DFT results

1. ferroelectric orthorhombic HfO2, fluorine–yttrium defect pair (F_O–Y_Hf), charge +1, spin 1/2, on the O site with 3 Hf at a mean 2.10 Å, about C1 symmetry, nucleus: O with 3 Hf at 2.09 to 2.17 Å, 2.7 Å from the atom with the most spin: PBEsol on HSE06 geometries (remark: the electron may be partly the host's own) ¹⁷O isotropic hyperfine coupling constant -5.04 MHz, ¹⁷O dipolar hyperfine coupling T (A∥ = a_iso + 2T) -10.9 MHz, ¹⁷O NQCC 0.92 MHz, atomic spin population (Voronoi partitioning) 0.069 electrons
2. α-cristobalite SiO2(101) surface with 4.9 single silanol groups per nm², Co atom (in CoHS; bonded to S, and to 2 O of the surface) of the adsorbed product of the step O-Co(C5H5)* + H2S → O-Co(SH)* + CpH (earlier: CoCp2 binds at O-H and loses Cp as CpH), surface coverage 0.61 nm⁻²: PBEsol ΔSCF on r2SCAN+rVV10 geometries (remark: not checked against measurements; the product may have lower forms; less sure, as electrons probably drifted into a level that the hole pulls down; about the mean of a spin-split line; functionals disagree widely; less sure for a transition metal in a compound) core-level Co 2p3/2 binding-energy shift relative to Co bonded to 7 C in gaseous CoCp(CO)2 -0.11 eV
3. Si3H8* → SiH3SiH2SiH2* + H* on Ni/Si-terminated NiSi(111) with 1.3 iPr-amd per nm², 1.54 nm² cell, iPr-amd: N,N'-diisopropylacetamidinate: r2SCAN+rVV10//rev-vdW-DF2 (remark: the same calculation in rev-vdW-DF2 missed its lab check on clean surfaces' barriers; an adsorbed state may be short-lived; only a state on top of the layer, and a chemisorbed one may have been missed; it may split as it lands; getting through the layer probably has a higher barrier; the top lies below the separated reactants or products) forward activation barrier from the adsorbed reactant -0.17 eV
4. zinc-blende GaP [F-43m], Li on Ga's site, charge -1, spin 1/2, about C3v symmetry, nucleus: P with 3 Ga at 2.34 Å and 1 Li at 2.54 Å, with the most spin: PBEsol on HSE06 geometries (remark: the isotropic part lacks core polarization; in a test radical the isotropic part was over 25% off the all-electron value) isotropic ³¹P hyperfine coupling constant 89.3 MHz, anisotropic part of the ³¹P hyperfine tensor, (A∥ − a_iso)/2 92.7 MHz
5. reaction Al(CH3)2Cl* → Al(CH3)Cl* + CH3* on Al-terminated γ-TiAl(110) precovered with 17.5 F per nm², supercell area of 1.37 nm²: RPBE//rev-vdW-DF2 (remark: the layer has a lower arrangement that the search missed; the barrier may be too high, as the path starts above the reactants' lowest state; the surface itself rearranges; the search may have missed a lower arrangement of the layer; may include a further rebuilding of the surface; DFT didn't follow the whole path; it binds differently on the clean surface) difference in gas-referenced transition-state energy between the covered and clean surfaces (covered − clean) 0.91 eV
6. t-phase Hf0.5Zr0.5O2 (P42/nmc) anion-doped with Se on 6.25% of the anion sublattice, zero pressure, one Hf16Zr16O60Se4 SQS: r2SCAN+rVV10 (remark: the tetragonal cell is distorted, and is tetragonal only on average) ECN(Se) 3.9, mean bond length of selenium atoms 2.657 Å
7. SiO2 on strain-relaxed Si0.25Ge0.75(001), O atom (bonded to 2 Si at 1.61 to 1.63 Å with an angle of 136°; 3.4 Å from the defect's centre; 1.6 Å into the amorphous SiO2 from the interface) at a Ge dangling bond (backed by two Ge and one Si) (charge 0; spin moment 1 μB; 0.5 Å into the Si0.25Ge0.75 from the interface) in a stack: r2SCAN ΔSCF on HSE06 geometries (remark: atoms' shifts narrowly missed their lab check; one small model of the interface; the alloy is an ordered stand-in; the mean of any spin-split line) O 1s chemical shift from the average binding energy in the bulk-like region of the amorphous SiO2 in the absence of the defect -0.85 eV
8. N dangling bond backed by three Ga, with the N replaced by Se, near the Si3N4/polar GaN interfaces, 1.0 Å into the GaN from its (000-1) nitrogen-face interface with Si3N4 (interface 2): r2SCAN (remark: one site in one model; shallow levels aren't counted) preferred charge state in the p-type limit (Fermi level at the GaN VBM) 2 e, stable charge state at the CBM of GaN 0.00 e
9. gas-phase dissociation YH(NEtMe)2 → YH(NEtMe) + NEtMe: PBE0-D3(BJ)//ωB97X-D3(BJ) (remark: not checked against measurements) D_0 3.53 eV
10. 4H-SiC, arsenic–chlorine defect pair (As_Si–Cl_C), on the C h site and the Si h site, net spin polarization 1 μB in the +1 charge state and 0 μB in the 0 charge state: r2SCAN + one-dimensional multiphonon theory with HSE06 coupling (remark: depends on the cell's size; near or past the s-wave limit, so it only shows fast capture; such values missed their lab check badly, and real capture can be far faster) direct nonradiative multiphonon electron capture cross section at T = 300 K, initial charge state +1 3.2e-13 cm²
11. wurtzite GaN [P63mc], B on Ga's site next to Fe on Ga's site, charge 0, spin 5/2, about C1 symmetry, nucleus: Ga with 4 N at 1.95 to 1.96 Å, 3.22 Å from the atom with the most spin: HSE06 (remark: the isotropic part lacks core polarization) ⁶⁹Ga principal hyperfine coupling constant (smallest in magnitude) 5.11 MHz, middle principal value of A(⁶⁹Ga) by magnitude 5.91 MHz, ⁶⁹Ga A-tensor eigenvalue of largest magnitude 8.28 MHz
12. TS of the protolysis AlH(CH3)2(g) + H2O2(g) → AlH(CH3)(OOH)(g) + CH4(g), via the spin-singlet route: ωB97X-D3(BJ) imaginary frequency magnitude 1143 1/cm, length of the extra aluminum-hydrogen bond connecting the two reaction partners 1.83 Å, Mayer bond order (MBO) of the additional Al–H bond linking the reactants 0.13, overall charge on the first reactant's atoms by Hirshfeld (stockholder) partitioning -0.01 e
13. Si [Fd-3m, No. 227], ordered alloy formed by replacing 1 out of every 16 Si atoms with Te, Si15Te (R3m), uncharged cell, stretched in the [111] direction with all other strains free to relax: r2SCAN (remark: the cell distorts with no load, and only one orientation of that was followed; a metastable form, as the cell has a lower one with no load; on a k-mesh that may miss the band edges) computed Eg at a tensile strain of 0% (highest filled to lowest empty state, 0 if the impurity supplies carriers) 0.00 eV, computed Eg at a tensile strain of 1% (highest filled to lowest empty state, 0 if the impurity supplies carriers) 0.00 eV, computed Eg at a tensile strain of 2.5% (highest filled to lowest empty state, 0 if the impurity supplies carriers) 0.00 eV, computed Eg at a tensile strain of 5% (highest filled to lowest empty state, 0 if the impurity supplies carriers) 0.00 eV, computed Eg at a tensile strain of 7.5% (highest filled to lowest empty state, 0 if the impurity supplies carriers) 0.00 eV, computed Eg at a tensile strain of 10% (highest filled to lowest empty state, 0 if the impurity supplies carriers) 0.00 eV
14. monoclinic ZrO2 [P21/c], Ni on Zr's site, charge 0, spin 1, about C1 symmetry, nucleus: Ni with 6 O at 1.86 to 2.18 Å, part of the defect and with the most spin: HSE06 (remark: transition-metal guests' couplings missed their lab check; a lower, rearranged state exists; the orbital term is left out, and may be large) axial nickel-61 hyperfine coupling constant b (convention A∥ = a + 2b) -33.8 MHz
15. amorphous In-Ga-Zn oxide (In:Ga:Zn = 2:1:2), O atom (bonded to 2 In and 2 Zn; 3.07 Å from the defect) at an O vacancy (charge +2; the missing O was bonded to 3 In and 1 Zn; nearest metals Zn at 2.0 Å, In at 2.2 Å, In at 2.6 Å, Zn at 2.8 Å and In at 3.2 Å): r2SCAN (remark: such values missed their lab check; a learned potential made the glass) nuclear quadrupole coupling constant C_Q of ¹⁷O 2.09 MHz, EFG tensor asymmetry 0.25
16. H2 adsorbed on Cl-precovered Rh(211) with 5.6 Cl atoms per nm², supercell area of 1.07 nm²: rev-vdW-DF2 closest H(ads)–Rh(surf) contact 1.72 Å, internal H-H bond length of the adsorbate 0.89 Å
17. wurtzite Al0.67Sc0.33N(0001) thin-film capacitor with its top and bottom Pt(111) electrodes shorted together, 8 cation planes thick, ordered alloy with zigzag chains of the rarer cation, fcc Pt strained to fit the film, abrupt single-domain model, with Ru in place of the metal of the electrode's first plane at its top interface, polarized toward the top interface, planes counted from the interface that the polarization points away from: r2SCAN+rVV10 (remark: not checked against measurements) average Bader charge of the cations in cation plane 7 2.23 e, average Bader charge of the cations in cation plane 8 2.13 e
18. cubic Co [Fm-3m, No. 225], bromine interstitial, FM, p_HBr = p_H2 = 1 bar, compound phases excluded: PBEsol on rescaled RPBE geometries (remark: not checked against measurements; the small cell strains the interstitial, raising its energy) log₁₀ solubility of Br (Br/host atomic ratio) at 100 °C -89.4, log₁₀ solubility of Br (Br/host atomic ratio) at 400 °C -51.4, log₁₀ solubility of Br (Br/host atomic ratio) at 800 °C -33.6
19. bare tetragonal SrTiO3(001), SrO-ended, ordered monolayer of the alcohol C10H5F17O (R-OH → RO* + H*, R = 1H,1H,2H,2H-perfluorodecyl, H* on a surface anion): rev-vdW-DF2 (remark: this kind of calculation missed its lab check) SAM packing density with the lowest energy per adsorbate (1.65 vs 2.2 vs 3.3) 1.65 molecules/nm²
20. the aqueous cleavage of the In-O bond of In(OH)F(H2O)-OIn(OH)2(H2O) (a cluster model of In2O3) by acid hydrolysis with H3O⁺, 3 further explicit waters, etchant at 1 mol/L, hydrolysis: PBE0-D3(BJ)/SMD//B3LYP-D4 (remark: this method missed its lab check; the change with temperature is unreliable; the metal has fewer neighbors than in many solids, so may react far more easily than its film; the metal may hold too few waters; ωB97M-V's barriers on metals are below measured ones; forms with a further bridge, which can be much lower, were left out) log10 of the pseudo-first-order Eyring rate constant per bond in s⁻¹ at 80 °C and 1 mol/L etchant 7.6, log10 of the pseudo-first-order Eyring rate constant per bond in s⁻¹ at 160 °C and 1 mol/L etchant 8.5
21. MoCo2B4 [Immm], (001) top surface, current along [100], single crystal with fully diffuse surfaces: r2SCAN + a Boltzmann size-effect model (remark: not checked against measurements; its bulk resistivity comes from a calculation that missed its lab check) 295 K resistivity of a square nanowire, 5 nm × 5 nm cross-section 37.9 μΩ-cm, 295 K resistivity of a square nanowire, 10 nm × 10 nm cross-section 24.3 μΩ-cm, 295 K resistivity of a square nanowire, 20 nm × 20 nm cross-section 17.2 μΩ-cm
22. model 2 of the SiO2/Si(111) interface, Si atom (bonded to 4 O at 1.58 to 1.83 Å; 0.0 Å from the defect's centre; 1.0 Å into the amorphous SiO2 from the interface) at a Si dangling bond (backed by three O) (charge +1; 1.0 Å into the amorphous SiO2 from the interface) in a stack: HSE06 (remark: one small model of the interface) ground-state IAO charge of Si 1.82 e
23. tetragonal Ti2CN [I41/amd, No. 141], germanium interstitial, alloy with ordered site occupancies: optB86b-vdW on r2SCAN geometries (remark: not checked against measurements; it pushes an atom of N off its site) E_sol(Ge) vs. bulk Ge 8.57 eV
24. anatase TiO2 [I41/amd], Y on Ti's site next to Y on Ti's site, charge -1, spin 1/2, about C1 symmetry, nucleus: O with 3 Ti at 1.91 to 1.99 Å, 2.6 Å from the atom with the most spin: HSE06 ¹⁷O isotropic hyperfine coupling constant -12.9 MHz, ¹⁷O dipolar hyperfine coupling T (A∥ = a_iso + 2T) -7.94 MHz, atomic spin population (Voronoi partitioning) 0.045 electrons, atomic s spin population ρs (PAW sphere) 0.002 electrons, p-projected spin magnetization within the atom's PAW sphere 0.040 electrons